First-principles data

Q: What does HSE06 give for monoclinic Tb$_{2}$FeSi$_{2}$ (space group #12) (remark: 4f levels left out)?
A: The calculated energy band gap is 0.0 eV.

Q: What does r²SCAN give for rhombohedral Ca$_{2}$PdAl$_{3}$ (space group #166)?
A: The Pd 4d electron count per atom (filled states) is 9.4, the DOS-weighted average of E − E$_{F}$ over occupied Pd 4d states is -3.34 eV, the Al 3p electron count per atom (filled states) is 2.7 and the DOS-weighted average of E − E$_{F}$ over occupied Al 3p states is -2.64 eV.